Calculated properties

formula & symmetry & system & method & remark & result \\
\hline
loss of one H atom from adsorbed CHCCHCHCHC to the Al/Ru-terminated RuAl(110) surface, leaving CCHCHCHCC* and H* & - & - & rev-vdW-DF2 & - & d$_{TS}$(C-H), breaking bond 1.44 Å; magnitude of the imaginary vibrational wavenumber at the saddle point, slab kept rigid 685 cm^-1; transition-state net Bader charge of the adsorbate -1.27 e; ΔE$_{ZPE}$‡ for the forward reaction -0.13 eV \\
elementary step AlCl$_2$* + * → AlCl* + Cl* on Ni$_2$Al$_3$(10$\bar{1}$1) with Al termination & - & - & rev-vdW-DF2 & this method puts whole depositions too far uphill & reaction energy E$_{rxn}$, non-interacting separate adsorbates -0.50 eV \\
hexagonal Ti$_2$AlC & P6$_3$/mmc, no. 194 & Ar bound to the Ti vacancy, Ar coordinated by 5 Ti and 7 Al, one Al displaced from its lattice site onto the Ti sublattice & r2SCAN+rVV10 on rescaled r2SCAN geometries & not checked against measurements; the lone vacancy reconstructs, with one Al atom moved from its own site to a site of Ti & vacancy trapping energy of interstitial argon neglecting zero-point energy (positive when trapping is favorable) 3.89 eV; E$_b$(Ar–vacancy) for interstitial Ar (positive = bound, incl. r²SCAN ZPE) 3.90 eV \\
H GB diffusion in fcc Ir (along the Σ3(112)[1$\bar{1}$0] STGB) & - & - & DFT-PBEsol & the same calculation in r2SCAN missed its lab check & Arrhenius activation energy for diffusion along [1$\bar{1}$0], including any point-defect formation term 0.07 eV; Arrhenius activation energy for diffusion along [11$\bar{1}$], including any point-defect formation term 0.89 eV; activation energy difference relative to bulk diffusion, along the easiest direction -0.36 eV; Q$_{gb}$,min − Q$_{bulk}$ + E$_{seg}$ -0.99 eV \\
reaction IrCl3* → IrCl2* + Cl* on Si-terminated IrSi(011) (axes b < a < c) precovered with 3.8 N(CH3)2 per nm² & - & simulation cell of 1.57 nm² in the surface plane & RPBE//rev-vdW-DF2 & the layer rearranges into a higher form than its reference, and a lower one may exist; an adsorbed state may be short-lived; it may split as it lands; the saddle has no imaginary mode on a rigid slab; an earlier saddle may be higher & activation energy (E$_a$) relative to the adsorbed reactant state 0.16 eV \\
oxidative addition Rh(CH$_2$CHCH$_2$)(CO)$_2$(g) + H$_2$S(g) → RhH(CH$_2$CHCH$_2$)(SH)(CO)$_2$(g) & - & - & transition-state theory with Eckart tunneling on r2SCAN-D4//ωB97X-D3(BJ) & the same calculation in ωB97M-V missed its lab check on rates; may be far slower at low pressure & log10 rate constant (cm3 molecule-1 s-1, 100 °C, high-P limit) -20.7; log10 rate constant (cm3 molecule-1 s-1, 200 °C, high-P limit) -19.2; log10 rate constant (cm3 molecule-1 s-1, 300 °C, high-P limit) -18.2; log10 rate constant (cm3 molecule-1 s-1, 400 °C, high-P limit) -17.4 \\
(101) face of alpha-cristobalite SiO$_2$ carrying 4.9 hydroxyls per square nanometre as single silanols & - & F atom (in CH3F4W; bonded to W; accepting an H bond from O; one of 4 alike) of the adsorbed product of the step O-WF5* + AlMe3 → O-WMeF4* + AlMe2F (earlier: WF6 binds at O-H and loses F as HF), adsorbed at an areal density of 0.61/nm² & r2SCAN ΔSCF on r2SCAN+rVV10 geometries & not checked against measurements; the product may have lower forms & F 1s BE shift (reference: F attached to W in WF$_6$ vapor) -2.11 eV; initial-state term of ΔE$_B$(F 1s) relative to F attached to W in WF$_6$ gas -1.12 eV; F 1s core-level shift minus its initial-state part, relative to F bonded to W in gas-phase WF$_6$ -0.99 eV \\
gaseous Ge(OH)2 & - & name: dihydroxogermanium & binary-encounter-Bethe (BEB) theory on G0W0 levels//ωB97X-D3(BJ) & not checked against measurements & electron energy E$_{max}$ at peak ionization cross section 80 eV \\
single zinc adatom on a bare AlN(10$\bar{1}$0) surface & - & - & transition-state theory on r2SCAN+rVV10 & this method missed its lab check on barriers & rate constant k$_{hop}$(25 °C) per path, second easiest direction 3.4 s⁻¹; rate constant k$_{hop}$(100 °C) per path, second easiest direction 1300 s⁻¹; rate constant k$_{hop}$(250 °C) per path, second easiest direction 1.2e+06 s⁻¹; rate constant k$_{hop}$(400 °C) per path, second easiest direction 5e+07 s⁻¹ \\
amorphous In2O3 & - & In atom (bonded to 6 O at 2.14 to 2.32 Å), defect-free, quenched sample 5 & DFT-r2SCAN & such values missed their lab check, which had only other elements; a learned potential made the glass & C_Q(¹¹⁵In) 74 MHz; asymmetry η$_Q$ of the quadrupole coupling tensor 0.47 \\
monoclinic HfO$_2$ & P2$_1$/c, no. 14 & iron at an interstitial site, net spin moment: 2 μB for charge 0, 1 μB for charge -1 & DFT-r2SCAN & the host also self-traps holes; such energies were too low in their lab check & vertical emission energy for radiative hole capture at charge state -1 3.22 eV \\
amorphous gallium-zinc oxide (1:1 Ga:Zn) & - & O atom (bonded to 3 Ga; 2.60 Å from the defect) at an O vacancy (charge +2; the missing O was bonded to 2 Ga and 1 Zn; nearest metals Ga at 3.0 Å, Zn at 3.0 Å, Ga at 3.0 Å, Ga at 3.0 Å and Ga at 3.7 Å) & DFT-r2SCAN & not checked against measurements; a learned potential made the glass; includes a lasting rearrangement of the glass; without the cell's charged background, about 0.2 eV higher per unit of positive charge; with the core hole its sign may differ & initial-state contribution to the O 1s binding energy shift from the average over O atoms in the defect-free film 0.86 eV; O 1s binding energy shift without final-state effects, relative to the same atom in the absence of the defect 0.11 eV \\
amorphous SiOₓ with x = 1.5 (modelled as Si44O66) & - & one NH3 molecule, at one cell's lowest site, centred 2.84 Å from the nearest atom of the undisturbed glass, closest contact H to O 2.22 Å, at rest & r2SCAN+rVV10 & the glass is a bond-switching model & 7th highest harmonic frequency from the guest-only partial Hessian 470 cm^-1; 8th highest harmonic frequency from the guest-only partial Hessian 380 cm^-1; 9th highest harmonic frequency from the guest-only partial Hessian 200 cm^-1; 10th highest harmonic frequency from the guest-only partial Hessian 160 cm^-1; 11th highest harmonic frequency from the guest-only partial Hessian 150 cm^-1 \\
clean GaP(110) surface & - & etch step (*Cl)2(*PH)GaCl → the surface without it + GaCl3(g) (GaCl3 leaving; once the site has reacted with 3 HCl), lateral cell area of 1.25 nm² & HSE06-D3(BJ)//r2SCAN+rVV10 & not checked against measurements & ΔE$_r$ for forming the separated products 2.03 eV \\
rock-salt PbSe & Fm-3m & interstitial O & r2SCAN+rVV10 with HSE06 band edges & a lower state may be missing; spin-orbit coupling matters here, and is left out; this method missed its lab check & transition level (0/2-) above E$_v$ 0.15 eV; transition level (0/2-) below E$_c$ 0.57 eV \\
Al(CH3CH(CH2)CH3)3 adsorbed on Al/Cu-terminated θ-CuAl2(101) & - & - & detailed balance with unit sticking on rev-vdW-DF2 & this method missed its lab check on binding energies; some starts fell apart, so it may be short-lived & common logarithm of the desorption rate coefficient k$_{des}$ in s⁻¹ at 200 °C 6.3; common logarithm of the desorption rate coefficient k$_{des}$ in s⁻¹ at 300 °C 8.3; common logarithm of the desorption rate coefficient k$_{des}$ in s⁻¹ at 400 °C 9.7 \\
Ti diffusion along the coincidence interface of Ru(0001) with O-terminated α-quartz SiO2(0001) & - & commensurate 13:4 interface supercell, rotated 13.9°, SiO$_2$ strained -0.9%/-0.9% & RPBE & the same calculation in r2SCAN missed its lab check; an idealized interface & E(substitutional Ti) − E(most stable Ti state there) 0.66 eV \\
(2×2)-O/Ru(0001), 0.25 ML in hcp hollow sites & - & band of the C-H stretch of CH3 bonded to three Ru (the lower in wavenumber of 2 such; one mode per cell) at the reacting site after the step AlMe3 → AlMe2* + Me*, lateral cell size 1.0 nm² & rev-vdW-DF2 & the product may have lower forms & avg. bond length (stretching bonds) 1.150 Å \\
gaseous ZrF(OH)3 & - & name: fluorotrihydroxozirconium & binary-encounter-Bethe (BEB) theory on G0W0 levels//ωB97X-D3(BJ) & not checked against measurements & k$_{iz}$ (Maxwellian, T$_e$ = 2 eV) 1.4e-16 m³/s; k$_{iz}$ (Maxwellian, T$_e$ = 3 eV) 1.4e-15 m³/s; k$_{iz}$ (Maxwellian, T$_e$ = 5 eV) 1.1e-14 m³/s; k$_{iz}$ (Maxwellian, T$_e$ = 10 eV) 6.7e-14 m³/s \\
RhCl(PF3)2 adsorbed on Rh(211) precovered with 7.9 NH per nm² & - & 1.78 nm² cell & optB88-vdW//rev-vdW-DF2 & the same calculation in rev-vdW-DF2 missed its lab check on clean surfaces; an adsorbed state may be short-lived; it may split as it lands & adsorption energy, with more negative values meaning stronger binding -2.67 eV \\
amorphous phase of In-Ga-Zn-O with 3:1:1 cation stoichiometry & - & O atom (bonded to 3 In; 3.91 Å from the defect) at an O vacancy (charge +2; the missing O was bonded to 2 In and 2 Zn; nearest metals Zn at 2.1 Å, In at 2.2 Å, In at 2.4 Å, Zn at 3.1 Å and In at 3.8 Å) & HSE06 on r2SCAN geometries & such values missed their lab check; a learned potential made the glass & oxygen-17 quadrupolar coupling C_Q 5.36 MHz \\
HfZrO$_4$ & Pc, no. 7 & defect pair of titanium on the hafnium site and lanthanum on the zirconium site, polar orthorhombic phase, Hf and Zr in alternate (001) planes, charge -2, spin 1/2, about C1 symmetry, nucleus: Zr with 7 O at 2.05 to 2.26 Å, 3.47 Å from the atom with the most spin & DD-PBE0 on HSE06 geometries & hardly checked against measurements for such a metal; the isotropic part lacks core polarization & anisotropic component (A∥ − A$_{iso}$)/2 of the ⁹¹Zr hyperfine tensor -0.23 MHz \\
O vacancy holding one H in amorphous In-Y oxide (In:Y = 5:1) & - & mean over sites, E$_F$ = E$_{CBM}$, vs. ½O$_2$ and ½H$_2$ & HSE06 (relaxed in HSE06) & a learned potential made the glass; not checked against measurements; some of its traps are shallow in r2SCAN, and may ionise in a larger cell & E$_f$ (q = -1) 4.64 eV \\
interstitial O near the interface of amorphous Al2O3 on monolayer MoS2 & - & 5.5 Å into the amorphous Al2O3 from interface 1, bonded to 2 Al + 1 O at charge +1, bonded to 3 Al at charge -2 & HSE06+D3(BJ) & one site in one model; not converged with the cell's size; its depth differs with its charge; this method missed its lab check & effective U for charge state -1 -0.43 eV \\